| Formula | Space group | Case | Functional | Result |
|---|---|---|---|---|
| cuprite (Cu<sub>2</sub>O) | - | +6.75% shear deformation between [001] and [110] | PBE | mean nearest-neighbour distance 1.866 Å; shortest Cu–neighbor distance in the first coordination shell 1.862 Å; maximum distance from Cu to its first-shell neighbors 1.873 Å |
| FeNi2 | Cmmm | +1.5% biaxial strain in the (100) plane, other dimensions held | PBE | mean nearest-neighbour distance 2.517 Å; shortest Fe–neighbor distance in the first coordination shell 2.514 Å; maximum distance from Fe to its first-shell neighbors 2.571 Å |